First-principles data

When a C atom (bonded to H and 2 C, and to Ru of the surface; one of 4 alike) of intact adsorbed benzaldehyde on (2×2)-O_hcp/Ru(0001) at θ_O = 0.25 (coverage 0.99 × 10¹⁴ cm⁻²) is calculated with r2SCAN+rVV10 (remark: a bond of the surface opens), the r(C-H) is 1.09 Å, the minimum C–C bond length is 1.44 Å, the max. C-C bond distance is 1.46 Å, the bond length between adsorbate C and surface Ru is 2.17 Å and the height above the topmost non-hydrogen atom of the adsorbate-free surface is 1.0 Å.